Crystal	Space group	Case	Functional	Remark	Result
Si2 Ti1	Cmcm	H at an interstitial site (H_i)	r²SCAN	not checked against measurements	relative formation energy of H (most stable site = 0) under extreme Si-rich conditions, at which a native defect forms at no energy cost 0.39 eV
clean (-111)-oriented monoclinic ZrO2 surface	-	Cl atom (bonded to 2 Zr of the surface) of reacted SiMeCl3 (split into CH3Cl2Si (on O and Zr) and Cl (on Zr)), surface coverage 0.75 nm⁻²	PBEsol ΔSCF on r²SCAN+rVV10 geometries	not checked against measurements; other products may be lower	core-level Cl 2p3/2 binding-energy shift (relative to Cl bonded to Si in gaseous SiMeCl3) -2.85 eV
polar Pca2₁ ZrO2 containing Zn on 3.12% of cation sites together with compensating O-site vacancies on 1.56% of O sites	-	(111)-oriented film at +2% epitaxial strain, biaxial, one Zr31ZnO63 special quasirandom structure, uniform switching in which polar layers become spacers and vice versa	r²SCAN+rVV10	this method missed its lab check; real films switch at far lower fields	intrinsic coercive field from max. dE/dP along the path, forward switching 5.8 MV/cm; ideal coercive field from the steepest point of the switching energy profile, backward 4.8 MV/cm
amorphous In-Zn oxide (In:Zn = 1:2)	-	O atom (bonded to 1 In and 3 Zn; 3.86 Å from the defect) at an O vacancy holding two H (charge +2; as one H on metal and a hydroxyl; the missing O was bonded to 1 In and 3 Zn; nearest metals Zn at 1.7 Å, In at 1.9 Å, Zn at 2.2 Å, Zn at 2.7 Å and In at 3.3 Å)	r²SCAN	not checked against measurements; a learned potential made the glass; without the cell's charged background, about 0.2 eV higher per unit of positive charge; with the core hole its sign may differ	O 1s XPS binding energy shift (initial-state approximation) referenced to the mean of all O sites in the defect-free film -0.07 eV; initial-state O 1s core-level shift (CLS) from the same atom's binding energy in the pristine structure 0.09 eV
CH3CH2OH* → CH3CH2O* + H* on Rh(111) at a MeCp precoverage of 1.9 nm⁻²	-	simulation cell of 1.57 nm² in the surface plane	RPBE//rev-vdW-DF2	it binds differently on the clean surface; the clean surface's cell may differ in width	ΔΔE_TS (covered − clean, each vs. gas phase) 0.00 eV
silicon (001) (clean, 2x1 reconstruction)	-	band of the bend of GeH bonded to three Si (2 modes per cell) at the reacting site after the step AsH3(g) → AsH2* + H* (at neighbouring atoms of two dimers in one row (bare Si and bare Ge)), lateral cell size 2.4 nm²	GGA-PBEsol	not checked against measurements; the product may have lower forms	per-cell infrared absorption intensity for light polarized normal to the surface 0.0 km/mol
Si0.5Ge0.5(100), with OH on each dimer's Si and H on its Ge, on alternate sides of the row	-	O atom (in CO; bonded to C) of reacted CO (inserted into a surface Ge-Si bond), coverage 0.82 per nm²	r²SCAN+rVV10	one random arrangement of the alloy; other products may be lower	bonded O–C distance 1.22 angstrom; height along the surface normal, measured from the adsorbate-free slab's topmost heavy atom 0.7 angstrom
Al1 Rh1	Pm-3m	vacancy-assisted Sn migration, on the Al sublattice, in a pair with one Al vacancy	r²SCAN	not checked against measurements	solute–vacancy binding enthalpy at 0 K (positive when the pair is bound) 0.46 eV
Ru	P63/mmc	N_i–P_Ru defect pair, pair at 1.67 Å in a cell of 96 lattice sites, no bridging host atoms, 3 Ru in the first shell of N	PBEsol on rescaled r²SCAN geometries	not checked against measurements; the interaction reaches far, so further shells and periodic images may matter	E_bind (> 0 attractive, < 0 repulsive) 1.026 eV
gaseous MgBr2	-	name: magnesium dibromide	binary-encounter-Bethe (BEB) theory on G0W0 levels//ωB97X-D3(BJ)	not checked against measurements	σ_ion (total, electron impact, 12 eV) 0.610 Å²; σ_ion (total, electron impact, 15 eV) 2.94 Å²; σ_ion (total, electron impact, 20 eV) 6.01 Å²; σ_ion (total, electron impact, 30 eV) 9.39 Å²; σ_ion (total, electron impact, 50 eV) 11.3 Å²; σ_ion (total, electron impact, 70 eV) 11.2 Å²
gas-phase dissociative electron attachment e⁻ + TeH(NEt2) → Te(NEt2)⁻ + H	-	-	PBE0-D3(BJ)//ωB97X-D3(BJ)	not checked against measurements	minimum energy thermochemically required for the reaction at 0 K 0.82 eV
elementary step SiH3N(CH3)2* → SiH2N(CH3)2* + H* on the Si termination of tetragonal MoSi2(112) at 8.1 nm⁻² Cl precoverage	-	simulation cell of 1.24 nm² in the surface plane	harmonic transition-state theory on rev-vdW-DF2	this method missed its lab check on clean surfaces' barriers; the surface itself rearranges; the layer has a lower arrangement that the search missed; the saddle has no imaginary mode on a rigid slab; may include a further rebuilding of the surface; may be too fast, as any rise to the separated fragments isn't counted	decadic logarithm of the forward rate coefficient in s⁻¹ at 200 °C -4.7; decadic logarithm of the forward rate coefficient in s⁻¹ at 300 °C -1.9; decadic logarithm of the forward rate coefficient in s⁻¹ at 400 °C 0.1
polar Pca2₁ HfO2 containing Y on 6.25% of cation sites together with compensating O-site vacancies on 1.56% of O sites	-	epitaxial constraint: polar phase (111), biaxial strain +1%, orientation of lowest energy for this phase, 1 SQS, Hf30Y2O63	r²SCAN+rVV10	not checked against measurements	shortest axis of the pseudocubic unit cell 5.056 angstrom; bpc (apc ≤ bpc ≤ cpc) 5.093 angstrom; longest edge of the pseudocubic cell 5.263 angstrom
the reaction Si2H6* → 2 SiH3* on Ni-terminated δ-Ni2Si(100) (axes b < a < c) precovered with 5.7 CO per nm²	-	1.05 nm² cell	harmonic transition-state theory on r²SCAN+rVV10//rev-vdW-DF2	the same calculation in rev-vdW-DF2 missed its lab check on clean surfaces' barriers; the layer rearranges into a higher form than its reference, and a lower one may exist	log10 kb (s⁻¹ per site, unit coverages) at 300 °C 1.4; log10 of the reactive sticking probability at 300 °C, assuming no blocking by the layer 0.0
H-containing P_Si complex near the SiO2/Si(001) interface (model no. 3)	-	at a depth of 3.4 Å in the Si from interface 1	r²SCAN	one site in one model; not checked against measurements	binding energy referenced to interstitial hydrogen 8.3 Å inside the silicon (positive when bound, Fermi level at the silicon valence band edge) 0.23 eV; hydrogen binding energy relative to its interstitial position 8.3 Å into the silicon (Fermi energy at the centre of the Si band gap, positive if favourable) 0.91 eV; binding energy Eb vs. H_i located 8.3 Å into the Si (EF at the Si CBM, positive = bound) 1.23 eV
C	Fd-3m	Al–C defect pair (Al_C–C_i), charge -2, Cs symmetry, atom: the defect's C, with 3 C as neighbours	r²SCAN	the defect has a further local mode, which wasn't calculated	highest single-atom vibrational wavenumber with all other atoms frozen 1461 cm^-1; Einstein-oscillator wavenumber ν̃_E for one atom vibrating along its second-stiffest axis in an otherwise rigid lattice 1286 cm^-1; Einstein wavenumber along the softest principal axis (all other atoms fixed) 579 cm^-1
reaction in which Br2 in water oxidizes the aluminum–nitrogen bond of the AlN model cluster Al(OH)2(H2O)-NH2	-	3 additional explicit water molecules, 1 M etchant, stepwise oxidation	r²SCAN-D4/SMD//B3LYP-D4	this method missed its lab check; the change with temperature is unreliable; the metal has fewer neighbors than in many solids, so may react far more easily than its film; the metal may hold too few waters; ωB97M-V's barriers on metals are below measured ones	log10 of the pseudo-first-order Eyring rate constant per bond in s⁻¹ at 80 °C and 1 mol/L etchant -2.8
beta-SiC	-	Sn replacing C (Sn_C), q = +2, S = 2/2, without phonon–carrier scattering, n_def = 1×10²⁰ cm⁻³	PBEsol (partly with r²SCAN force constants) + T-matrix and Boltzmann transport	the same calculation in r2SCAN missed its lab check on dopants that give free carriers; the defect's scattering is probably a little low; leaves out scattering by the defect's spin or reorientation; may not be converged in the phonon mesh; rough, as its electronic state depends on the k-points	phonon thermal conductivity at room temperature with defect-induced force-constant changes but no mass difference 196 W m-1 K-1
As dangling bond (backed by two Ga and one In) with added OH near the interface of Al2O3 on In0.5Ga0.5As(110)	-	d = 1.0 Å from interface 2 into In0.5Ga0.5As, lower In0.5Ga0.5As(110)/Al2O3 interface	TASK	one site in one model; shallow levels aren't counted; a lower structure may be missing; the passivant also bonds to other atoms	charge state stable throughout the band gap of In0.5Ga0.5As 0.00 e
Al3 Ni2	P-3m1	Ga in solid solution, element-rich limits at μi = μi(pure element) or where a vacancy formation energy reaches zero, other compounds neglected	optB86b-vdW on r²SCAN geometries	the same calculation in r2SCAN missed its lab check; this route is in doubt	Ni-rich equilibrium activation enthalpy of diffusion via V_Ni, with its most stable site as the zero of energy 6.75 eV; Ni-rich equilibrium activation enthalpy of diffusion via V_Al, with its most stable site as the zero of energy 2.50 eV; Al-rich equilibrium activation enthalpy of diffusion via V_Ni, with its most stable site as the zero of energy 2.87 eV; Al-rich equilibrium activation enthalpy of diffusion via V_Al, with its most stable site as the zero of energy 3.77 eV
zinc-blende ZnTe	-	Sb replacing Zn (Sb_Zn), net magnetization 0 μB (q = +1), 1 μB (q = 0)	HISS	other motions may carry the capture; one vibration describes it poorly; such barriers missed their lab check, and real ones can be far lower	non-radiative hole-capture barrier by Marcus theory, starting from charge state 0 0.17 eV
sinoite (Si2N2O)	-	B–O defect pair (B_Si–O_N), most stable configuration of each charge state	DD-r²SCAN	not checked against measurements	relaxation volume ΔV_rel of the 0 charge state -6.5 Å³; strain derivative of the formation energy in charge state 0 under tensile biaxial strain in the (001) plane 79 meV/%; slope of defect formation energy vs. axial tensile strain, uniaxial stress in the [100] direction, q = 0 42 meV/%
outdiffusion of fluorine at the Al3Ti(110) surface with Al termination	-	F coverage 5.7 atoms/nm² (4 per cell), most weakly bound atom moving from its most stable subsurface site (depth ≤ 2.15 Å) to its most stable surface site, the rest staying adsorbed	r²SCAN+rVV10 + harmonic transition-state theory on rescaled rev-vdW-DF2 geometries and vibrations	not checked against measurements; a lower route may have been missed	base-10 logarithm of the rate constant in s⁻¹ at 200 °C -0.5; base-10 logarithm of the rate constant in s⁻¹ at 300 °C 1.8; base-10 logarithm of the rate constant in s⁻¹ at 400 °C 3.4
amorphous SiO2 slab bearing 4.1 OH per square nanometer of surface	-	band of the Si-O stretch of OH bonded to Si (mixed with the Si-O stretch of O bonded to Ru and Si; the highest in wavenumber of 3 such; one mode per cell) at the reacting site after the step O-H* + O-Ru(C5H5)* → (O)2Ru* + CpH (earlier: RuCp2 binds at O-H and loses Cp as CpH), lateral cell size 1.5 nm²	r²SCAN+rVV10	such values missed their lab check in r2SCAN+rVV10; one small patch, and a learned potential made the glass; the product may have lower forms	vibrational frequency in the harmonic approximation 1021 cm^-1; harmonic frequency with H replaced by D 993 cm^-1